DFT results

With DFT-PBEsol, we obtain for CuAgO$_2$ [C2/m] (remark: doubtful) a shortest interatomic distance involving Ag of 2.106 angstrom.